Computed values

At the DFT-r2SCAN level, Mg₃Ga (space group P6₃/mmc) shows an unscreened Drude plasma energy of 6.89 eV, a minimum unscreened plasma energy over polarizations of 6.77 eV, a first (lowest) plasmon energy of 12.25 eV, a localized surface plasmon resonance quality factor −ε1/ε2 at 633 nm of 0.80, a solar absorptance at zero transmittance of 20 % and a daylight transmission at 10 nm thickness of 12 %.